Simulation summary

Crystal & Space group & System & Functional & Remark & Result \\
\hline
CuPt-ordered In2AsSb & R3m & neutral In vacancy (next to 1 As and 3 Sb), 28-atom cell, from the pure elements & DFT-PBE & doubtful: it includes the strain energy of another functional's geometry & formation energy 1.4 eV \\
rhombohedral ordered Sc0.5In0.5N & R-3m & point defect Sc_In^0, supercell of 28 atoms & WC & - & computed widest gap near the Fermi level 1.657 eV; computed gap between filled and empty levels 1.657 eV \\